Calculated properties

reaction MoH2Cp2* + O* → MoH2(Cp)* + cyclo[CH(O)CHCHCHCH]* on Mo(110) by rev-vdW-DF2 → change in forward activation energy on including zero-point energy 0.01 eV
zinc-blende Si$_{0.5}$Ge$_{0.5}$, gold incorporated on the silicon sublattice (AuSi), an ordered alloy, charge +1, spin 1, about C1 symmetry, nucleus: Si with 4 Ge at 2.38 to 2.40 Å, 3.99 Å from the atom with the most spin by HSE06 (remark: the ground state is unsure; the isotropic part lacks core polarization) → isotropic part of the ²⁹Si hyperfine tensor -4.25 MHz, axial component b of the ²⁹Si hyperfine tensor (A∥ = a + 2b) -2.34 MHz
SiH$_{2}$Cl$_{2}$ on Si(111) terminated by one OH group per surface Si atom, coverage 0.87 × 10¹⁴ cm⁻², molecular state by ωB97M-V//r2SCAN+rVV10 (remark: not checked against measurements; an idealized termination) → E$_{ads}$ (negative for stable adsorption) -0.48 eV
amorphous mixed oxide of indium, gallium and zinc in the atomic proportions 2:1:1, O atom (bonded to 3 In and 1 Ga; 2.60 Å from the defect) at an O vacancy holding two H (charge 0; as two H on metals; the missing O was bonded to 1 In, 2 Ga and 1 Zn; nearest metals Ga at 1.7 Å, Zn at 1.8 Å, In at 2.2 Å, Ga at 3.1 Å and In at 3.7 Å) by LAK on r2SCAN geometries (remark: such values missed their lab check; a learned potential made the glass; the sign means little, as η is near 1) → nuclear quadrupole coupling constant C_Q of ¹⁷O 1.59 MHz
ordered Hf$_{0.5}$Zr$_{0.5}$O$_{2}$ [Pc], hydrogen–magnesium defect pair (H$_{\mathrm{i}}$–Mg$_{\mathrm{Hf}}$), polar orthorhombic phase, Hf and Zr in alternate (001) planes, charge 0, spin 1/2, about C1 symmetry, nucleus: Zr with 7 O at 2.02 to 2.28 Å, 2.27 Å from the atom with the most spin by DD-PBE0 on HSE06 geometries (remark: this charge is never the stable one) → quadrupolar coupling constant of ⁹¹Zr -34.4 MHz, site spin magnetisation (Voronoi-cell integration) -0.010 electrons
glassy In$_{2}$O$_{3}$, O atom (bonded to 3 In; 3.83 Å from the defect) at interstitial H (charge -1; as H on metal; nearest metals In at 1.9 Å, In at 2.0 Å, In at 2.9 Å, In at 3.3 Å and In at 3.4 Å) by HSE06 on r2SCAN geometries (remark: such values missed their lab check; a learned potential made the glass; the structure isn't a minimum in HSE06; usually not the lowest form at this charge) → nuclear quadrupole coupling constant C_Q of ¹⁷O 3.73 MHz
O-site-doped In$_{2}$O$_{3}$ (Ia-3) with [F]/([F] + [O]) = 1.04% (4.8×10²⁰ cm⁻³), periodic dopants in charge state q = 0, undoped lattice parameters from r2SCAN, w/o SOC by r2SCAN (remark: the same calculation in HSE06 missed its lab check) → calculated doped-minus-undoped band gap difference using the host-like band edges -0.028 eV
C [Fd-3m], vacancy–magnesium defect pair (VC–MgC), charge +1, spin 3/2, about C2h symmetry, nucleus: C with 4 C at 1.53 to 1.55 Å, 2.4 Å from the atom with the most spin, mean of 2 alike by r2SCAN on HSE06 geometries (remark: a state with opposed spins is lower; the ground state is unsure; in a test radical the isotropic part was over 25% off the all-electron value) → ¹³C Fermi contact term a 9.38 MHz, anisotropic ¹³C HFC A$_{aniso}$ (A∥ = A$_{iso}$ + 2A_aniso) 1.68 MHz
GaN, phosphorus–manganese defect pair (PN–MnGa), charge 0, spin 2, about C3v symmetry, nucleus: P with 1 Mn at 2.24 Å and 3 Ga at 2.24 Å, part of the defect, 2.24 Å from the atom with the most spin by DD-PBE0 on HSE06 geometries (remark: the isotropic part lacks core polarization) → isotropic ³¹P hyperfine coupling constant -57.7 MHz, ³¹P dipolar HFC A$_{dip}$ (A∥ = A$_{iso}$ + 2A_dip) -16.4 MHz
reaction Sc(CH3C(O)CHC(CH2)O)* → Sc* + CH3C(O)CHC(CH2)O* on Sc/Si-terminated ScSi(010) (axes c < a < b) by harmonic transition-state theory on RPBE//rev-vdW-DF2 (remark: the saddle has no imaginary mode on a rigid slab) → lg(k$_{fwd}$/s⁻¹) at 200 °C -2.9, lg(k$_{fwd}$/s⁻¹) at 300 °C 0.0, lg(k$_{fwd}$/s⁻¹) at 400 °C 2.0, log10 of the site-normalized backward rate constant in s⁻¹ at unit coverages, 300 °C 9.0
bulk CuCl2 [C2/m], etch reaction CuCl2(s) + 2 PF3(g) → CuCl2(PF3)2(g) by RPBE//r2SCAN+rVV10 (remark: only r2SCAN+rVV10 has a lab check's verdict) → overall reaction energy, normalised to the number of atoms removed 0.20 eV
gas-phase DEA pathway of WOCl$_{4}$(OH$_{2}$) with WOCl$_{4}$⁻ as the ionic fragment and H$_{2}$O as the neutral fragment by CCSD(T)//ωB97X-D3(BJ) (remark: not checked against measurements; some of this molecule's thresholds have a large triples correction) → thermochemical threshold at 0 K -3.10 eV
TiTaN$_{2}$ [I4$_{1}$/amd], migration of the fluorine interstitial, fast-diffusion direction, almost isotropic by PBEsol + harmonic transition-state theory on rescaled r2SCAN geometries and vibrations (remark: not checked against measurements; the real crystal is probably full of vacancies, unlike this ideal one; most of the impurity would be trapped at vacancies, so a measured diffusivity would be lower) → common logarithm of the diffusion constant in m² s⁻¹ at 100 °C -18.5, common logarithm of the diffusion constant in m² s⁻¹ at 400 °C -13.3, common logarithm of the diffusion constant in m² s⁻¹ at 800 °C -10.8, Arrhenius activation energy E$_{a}$ of diffusion at 400 °C 0.87 eV, log₁₀ of the diffusivity prefactor in m²/s at 400 °C -6.8
exchange reaction Co(CH$_{2}$CHCH$_{2}$)(CO)$_{3}$(g) + SiH(CH$_{3}$)$_{3}$(g) → CoH(CO)$_{3}$(g) + Si(CH$_{2}$CHCH$_{2}$)(CH$_{3}$)$_{3}$(g) by transition-state theory with Eckart tunneling on r2SCAN-D4//ωB97X-D3(BJ) (remark: not checked against measurements) → log₁₀ of the rate coefficient in cm³ molecule⁻¹ s⁻¹ at 100 °C in the high-pressure limit -35.7, log₁₀ of the rate coefficient in cm³ molecule⁻¹ s⁻¹ at 200 °C in the high-pressure limit -31.4, log₁₀ of the rate coefficient in cm³ molecule⁻¹ s⁻¹ at 300 °C in the high-pressure limit -28.6, log₁₀ of the rate coefficient in cm³ molecule⁻¹ s⁻¹ at 400 °C in the high-pressure limit -26.6
alpha-quartz SiO$_{2}$, vacancy–sulfur defect pair (VO–SO), charge -1, spin 1/2, about C1 symmetry, nucleus: Si with 3 O at 1.62 to 1.63 Å and 1 S at 2.07 Å, 3.59 Å from the atom with the most spin by DD-PBE0 on HSE06 geometries (remark: a lower, rearranged state exists) → site spin magnetisation (Voronoi-cell integration) 0.007 electrons
V$_{2}$AlC [P6$_{3}$/mmc], vacancy-assisted nickel migration, occupying the Al lattice site, associated with a missing Al atom by PBEsol on r2SCAN geometries (remark: not checked against measurements) → vacancy–solute binding energy, positive for attraction -0.11 eV
amorphous oxide of Ga and Zn in the atomic ratio 5:1, Ga atom (bonded to 5 O; 3.95 Å from the defect) at an O vacancy (charge 0; the missing O was bonded to 2 Ga and 1 Zn; nearest metals Ga at 1.6 Å, Ga at 1.6 Å, Zn at 2.3 Å, Ga at 2.9 Å and Ga at 3.2 Å) by r2SCAN (remark: such values missed their lab check; a learned potential made the glass) → quadrupole interaction constant C_Q of the ⁷¹Ga nucleus -11.2 MHz, asymmetry parameter η of the electric field gradient tensor 0.56
HfO$_{2}$ [Pca2$_{1}$], polar orthorhombic structure with a > c > b, (110) plane sheared in the [001] direction, all other stresses relaxed to zero by RPBE (remark: the same calculation in r2SCAN missed its lab check; the functionals may not fail in the same way; the crystal gives way abruptly) → theoretical shear strength at the first true-stress peak 2.59 GPa
rhombohedral LaAlO$_{3}$, fluorine interstitial defect (F$_{\mathrm{i}}$) by r2SCAN → QTAIM charge of the F atom with the defect in the +1 charge state -0.89 e, QTAIM charge of the F atom with the defect in the -1 charge state -0.82 e
m-Hf$_{0.5}$Zr$_{0.5}$O$_{2}$ (-111) slab in vacuum (P21/c, 6 cation layers), Hf and Zr in alternate planes, with 2 H2O taken up on each face, doped with 1 Si for Hf per 44 Å² cell, dopants in the second cation layer at the face with the higher vacuum level before doping by PBEsol on r2SCAN+rVV10 geometries (remark: not checked against measurements) → Si substitution energy referenced to α-cristobalite (taken up) and monoclinic HfO$_{2}$ (given off) 1.633 eV per Si
TaF$_{5}$(ads) → TaF$_{4}$(ads) + F(ads) on Al-terminated Al$_{3}$Ta(110), CH$_{3}$CH(CH$_{2}$)CH$_{3}$-precovered at 3.6 nm⁻², lateral cell area: 1.4 nm² by harmonic transition-state theory on RPBE//rev-vdW-DF2 (remark: the layer rearranges into a higher form than its reference, and a lower one may exist; any barrier to entering the layer is left out; may be too fast, as any rise to the separated fragments isn't counted) → log10 of the reactive uptake coefficient at 300 °C, excluding site blocking by the layer -15.0
elementary step Si$_{3}$H$_{8}$* → SiH$_{3}$SiHSiH$_{3}$* + H* on tetragonal MoSi$_{2}$(112) (Si termination) with N(CH$_{3}$)$_{2}$ pre-adsorbed at 4.0 per nm², lateral cell area: 1.24 nm² by rev-vdW-DF2 (remark: this method missed its lab check on clean surfaces' barriers) → activation energy from the adsorbed reactant 1.18 eV, E$_{a}$,rev (from separately adsorbed products) 1.26 eV, transition-state energy referenced to the vapor-phase reactant 0.73 eV, E$_{TS}$(covered) − E$_{TS}$(clean), both relative to the gas phase 0.90 eV
β-phase ZrF$_{4}$(-111), ligand transfer F* + Ga(NMe2)3 → NMe2* + GaF(NMe2)2, which hands NMe2 to a top Zr atom (originally bonded to 6 F), A = 1.80 nm² per surface cell by r2SCAN+rVV10 (remark: this method missed its lab check on barriers; a higher saddle may lie on the way; a lower path may exist; a more strongly bound state lies off this path) → max_(i<j) (E$_{j}$ − E$_{i}$) along the reaction path, including desorption 1.72 eV
Ir3Ta [Pm-3m], cleavage on the (100) plane, L12 structure, cut between atomic planes 1.95 Å apart, with Ir and Ta outermost on one side and Ir on the other by r2SCAN → broken-bond density 52.7 per nm², P-wave modulus perpendicular to the plane 585 GPa
amorphous mixed oxide of indium, gallium and zinc in the atomic proportions 2:3:1, metal with the most spin at an O vacancy holding one H (charge 0; with one electron trapped on metals) by LAK on r2SCAN geometries (remark: not checked against measurements; a learned potential made the glass; the isotropic part lacks core polarization; such forms are almost never the stable ones; some sites may ionize in a larger cell; some sites have a separate and much higher structure than the next lower charge's) → isotropic ⁶⁹Ga hyperfine coupling, mean over 13 sites where that is Ga 2194 MHz, lowest ⁶⁹Ga Fermi-contact hyperfine coupling across 13 sites where that is Ga 927 MHz, highest isotropic ⁶⁹Ga hyperfine coupling constant among 13 sites where that is Ga 3603 MHz, ⁶⁹Ga isotropic hyperfine constant a$_{iso}$, 1σ over 13 sites where that metal is Ga 975 MHz
α-Ga$_{2}$O$_{3}$ [R-3c], rhenium incorporated on the gallium sublattice (ReGa) by r2SCAN (remark: the spin is unsure) → number of unpaired spins in charge state +4 0.0, number of unpaired spins in charge state +3 1, number of unpaired spins in charge state +2 2, number of unpaired spins in charge state +1 3, μ_Re in the PAW sphere at defect charge state q = +3 0.79 μ_B, μ_Re in the PAW sphere at defect charge state q = +2 1.61 μ_B
amorphous mixed oxide of indium, gallium and zinc in the atomic proportions 1:3:6, Zn atom (bonded to 4 O at 1.89 to 2.03 Å), undefected host, quenched structure no. 7 by HSE06 on r2SCAN geometries (remark: such values missed their lab check; a learned potential made the glass) → ⁶⁷Zn NQCC (C_Q) -19.8 MHz
amorphous In-Ga-Zn oxide (In:Ga:Zn = 3:2:1), O atom (neighbours Ga at 1.91 Å (which has 5 O), Zn at 1.97 Å (4 O), Ga at 1.98 Å (4 O), In at 2.23 Å (6 O); 2.34 Å from the defect) at an O vacancy (charge 0; the missing O was bonded to 1 In, 2 Ga and 1 Zn; nearest metals In at 1.6 Å, Ga at 1.6 Å, Ga at 2.7 Å, Zn at 3.1 Å and Ga at 3.2 Å) by r2SCAN (remark: not checked against measurements; a learned potential made the glass; the structure isn't a minimum in HSE06; with the core hole its sign may differ) → initial-state O 1s core-level shift (CLS) from the mean O binding energy in the defect-free film 0.40 eV, ΔE$_{B}$(O 1s, initial state) with respect to the same site in the defect-free cell 0.33 eV
Ta$_{2}$N [P-31m], migration of the platinum interstitial by optB86b-vdW on r2SCAN geometries (remark: not checked against measurements) → activation energy for migration within the (001) plane 1.72 eV, E$_{m}$ (3D), upper bound 3.24 eV, transition-state solution energy of Pt, highest saddle, vs. elemental bulk Pt 7.21 eV
dissociation of SiOC(CH$_{3}$)(CHC(CH$_{3}$)(O))* into acac* and Si* on Pt(111), acac: acetylacetonate by harmonic transition-state theory on rev-vdW-DF2 (remark: this method missed its lab check on barriers) → lg(k$_{fwd}$/s⁻¹) at 200 °C 4.0, lg(k$_{fwd}$/s⁻¹) at 300 °C 5.7, lg(k$_{fwd}$/s⁻¹) at 400 °C 7.0, log10 of the site-normalized backward rate constant in s⁻¹ at unit coverages, 300 °C 11.4
4H-SiC [P6$_{3}$mc], magnesium–boron defect pair (MgSi–BSi), 4H polytype, charge 0, spin 3/2, on the quasi-cubic site of Si and the quasi-cubic site of Si, about C1 symmetry, nucleus: C with 1 B at 1.67 Å, 2 Si at 1.88 to 1.89 Å and 1 Mg at 2.12 Å, with the most spin by HSE06 (remark: the ground state is unsure) → ¹³C Fermi contact term a 19.3 MHz, anisotropic ¹³C HFC A$_{aniso}$ (A∥ = A$_{iso}$ + 2A_aniso) 16.9 MHz, site spin magnetisation (Voronoi-cell integration) 0.555 electrons, l = 0 projected spin population in the atom's PAW sphere 0.018 electrons, p contribution to the site's PAW-sphere spin magnetisation 0.301 electrons
Si–Si bond rupture in aqueous medium with HF as the etching species (silicon represented by the cluster Si(SiH$_{3}$)(OH)$_{2}$–SiH$_{3}$), 4 additional explicit water molecules, 1 M etchant, associative mechanism by r2SCAN-D4/SMD//B3LYP-D4 (remark: this method missed its lab check) → free energy of activation ΔG$_{act}$ (25 °C, max. rise from reactants or any prior minimum) 66.5 kJ/mol, per-bond log10 TST rate (rate in s⁻¹) for 1 M etchant at T = 25 °C 1.1